DFT results

We ran RPBE ΔSCF on r²SCAN+rVV10 geometries on a surface Rh atom (bonded to 9 Rh, and to O of the adsorbate; level with the adsorbate-free surface's top heavy atom) beside intact adsorbed RuO4 on clean (111) surface of rhodium (coverage 1.01 × 10¹⁴ cm⁻²) (remark: its lab check passed, but had no case like this; partly dissociated, with a bond stretched by over 18%; at best metastable, as a reacted form is lower) and found that its BE(Rh 3d5/2) relative to the Fermi edge with single-line experimental calibration is 306.77 eV and its Rh 3d5/2 core-level shift with respect to the substrate line is -0.45 eV.